With MS-PBEl, we obtain for LuScSe2 in P-3m1 (4 + 4 superlattice) (remark: doubtful: it includes the strain energy of another functional's geometry) a formation enthalpy of -1.59 eV/atom. With TASK, we obtain for PbO in Pmn21 a reciprocal of the direction-averaged inverse hole effective mass of 1.887 m₀.